formula; case; functional; remark; result
Sb-doped rutile TiO2 (4 Sb on Ti sites and 1 Ti vacancy per 12 formula units); stress-free Pmm2 phase, lowest-energy configuration sampled; r2SCAN+rVV10; "not checked against measurements; the rutile cell can't hold a distortion that may lower it"; "average Ti bond length 1.946 angstrom; shortest nearest-neighbour bond length at Ti sites 1.805 angstrom; Ti-site ECoN 5.6; maximum Ti displacement from the ideal position 0.18 angstrom; average Sb bond length 1.975 angstrom; shortest nearest-neighbour bond length at Sb sites 1.896 angstrom"
rutile TiO2 with 1 Ti replaced by In and 1 O by F in a supercell of 16 formula units; lowest-energy configuration found, relaxed to zero stress, space group Cm; r2SCAN+rVV10; not checked against measurements; "average Ti bond length 1.952 angstrom; shortest nearest-neighbour bond length at Ti sites 1.796 angstrom; Ti-site ECoN 5.9; maximum Ti displacement from the ideal position 0.21 angstrom; average In bond length 2.099 angstrom; shortest nearest-neighbour bond length at In sites 2.071 angstrom"